Computed values

Task: estimate the GGA-PBE result for ordered TaAs₀.₅P₀.₅ (Amm2, no. 38) (remark: doubtful: it includes the strain energy of another functional's geometry).
Answer: formation energy -0.65 eV/atom